Simulation summary

[r²SCAN+rVV10] p(2×2) asymmetric-dimer phase of bare Ge(100), gain peak (mostly the antisymmetric N-C stretch of CH3 bonded to N) in the infrared difference spectrum (after less before, reacting groups only, field normal to the surface, 20 cm-1 line width) of the step SiMe3(NMe2) → SiMe3* + NMe2*, lateral cell size 1.3 nm² (remark: not checked against measurements; the product may have lower forms): IR intensity increase ΔI per cell, as one line of the same peak height = 2.3 km/mol
[r²SCAN+rVV10] hydroxylated α-Al2O3(0001) surface with 15.3 bridging OH groups per nm², gain peak (mostly the bend of OH bonded to two Al and Ti; the lower in wavenumber of 2 such) in the infrared difference spectrum (after less before, reacting groups only, field normal to the surface, 20 cm-1 line width) of the step O-SiMe3* + TiCl4 → O-TiCl3* + SiMe3Cl (earlier: SiMe3(NMe2) binds at O-H and loses NMe2 as HNMe2), lateral cell size 1.4 nm² (remark: not checked against measurements; the product may have lower forms): IR intensity increase ΔI per cell, as one line of the same peak height = 49 km/mol
[r²SCAN+rVV10] alpha-cristobalite SiO2 (101) surface carrying 4.9 × 10¹⁴ single silanols/cm², gain peak (mostly the O-H stretch of hydrogen-bonded OH bonded to Si; the higher in wavenumber of 2 such) in the infrared difference spectrum (after less before, reacting groups only, field normal to the surface, 20 cm-1 line width) of the step O-SiMe3* + SiH2(NEt2)2 → O-SiH2(NEt2)* + SiMe3(NEt2) (earlier: SiMe3(NMe2) binds at O-H and loses NMe2 as HNMe2), lateral cell size 1.6 nm² (remark: not checked against measurements; the product may have lower forms): IR intensity increase ΔI per cell, as one line of the same peak height = 20 km/mol
[r²SCAN+rVV10] bare AlN(10-10) surface, gain peak (mostly the antisymmetric C-H stretch of CH3 bonded to N; the highest in wavenumber of 4 such) in the infrared difference spectrum (after less before, reacting groups only, field normal to the surface, 20 cm-1 line width) of the step Hf(NMe2)4 → Hf(NMe2)3* + NMe2*, lateral cell size 0.9 nm² (remark: not checked against measurements; the product may have lower forms): IR intensity increase ΔI per cell, as one line of the same peak height = 7.4 km/mol
[r²SCAN+rVV10] Si0.5Ge0.5(100) with OH bonded to each dimer's Si and H bonded to its Ge, alternating from side to side along the dimer row, gain peak (mostly the antisymmetric C-H stretch of CH3 bonded to N; the lower in wavenumber of 2 such) in the infrared difference spectrum (after less before, reacting groups only, field normal to the surface, 20 cm-1 line width) of the step O-H* + Hf(NMe2)4 → O-Hf(NMe2)3* + HNMe2, lateral cell size 1.2 nm² (remark: not checked against measurements; one random arrangement of the alloy; the product may have lower forms): IR intensity increase ΔI per cell, as one line of the same peak height = 130 km/mol
[r²SCAN+rVV10] otherwise hydrogen-covered silicon (110) face, gain peak (mostly the Si-H stretch of SiH bonded to three Si) in the infrared difference spectrum (after less before, reacting groups only, field normal to the surface, 20 cm-1 line width) of the step PH3(g) → PH2* + H* (at two bonded surface atoms (bare Si and bare Si)), lateral cell size 1.3 nm² (remark: not checked against measurements; the product may have lower forms): IR intensity increase ΔI per cell, as one line of the same peak height = 15 km/mol
[r²SCAN+rVV10] clean Si0.25Ge0.75(001)-2×1, gain peak (mostly the Si-H stretch of SiH bonded to two Ge and Si) in the infrared difference spectrum (after less before, reacting groups only, field normal to the surface, 20 cm-1 line width) of the step SiH3CH3(g) → SiH2CH3* + H* (at the two atoms of one dimer (bare Si and bare Si)), 2.5 nm² cell (remark: not checked against measurements; the product may have lower forms): IR intensity increase ΔI per cell, as one line of the same peak height = 13 km/mol
[r²SCAN+rVV10] (0001) surface of β-Si3N4 bearing 6.0 NH2 and 6.0 NH per square nanometer, gain peak (mostly the N-H stretch of hydrogen-bonded NH2 bonded to Hf and Si) in the infrared difference spectrum (after less before, reacting groups only, field normal to the surface, 20 cm-1 line width) of the step N-H* + HfBr4 → N-HfBr3* + HBr, lateral cell size 1.5 nm² (remark: not checked against measurements; the product may have lower forms): IR intensity increase ΔI per cell, as one line of the same peak height = 13 km/mol